First-principles data

Crystal  Space group  Case  Method  Remark  Result
La2NiTe  No. 166  at the lattice parameters of La2PtTe  HSE03  -  DOS within ~0.2 eV of EF 0.412 states/eV per atom; average vF 2.360 10⁵ m/s
AlGaNP  P1  +2.25% uniaxial strain along [100]  DFT-PBEsol  -  min. optical phonon freq. at Γ (imag. as negative) 105.5 cm⁻¹
MgNb2Ni3  No. 123  ε_biax = -0.8% in the (001) plane  PBEsol+SOC  -  calculated energy band gap 0.0 eV
Ag3Ga  No. 221  ε_biax = -0.8% in the (111) plane  DFT-r2SCAN  -  min. optical phonon freq. at Γ (imag. as negative) 83.56 cm⁻¹
WTi2S5Te  No. 156  -  r2SCAN+D3(BJ)  -  magnetic moment 0.0 μB/atom
BaSrCrTaO6  No. 216  at p = 4 GPa  DFT-r2SCAN  not the ground state  magnetic moment 0.3 μB/atom
LiAg3I4  I-42m  -  DFT-r2SCAN  -  formation energy from the elements -0.7 eV atom⁻¹
IrAl  No. 156  -  DFT-PBEsol  -  DOS within ~0.2 eV of EF 0.624 states/eV per atom; ħω_p (directional average) 5.325 eV; ħω_p,ab 5.915 eV; Drude plasma energy ħω_p along the c axis 3.887 eV; directionally averaged resistivity–mean free path product 9.438 10⁻¹⁶ Ω m²; basal-plane ρλ 7.751 10⁻¹⁶ Ω m²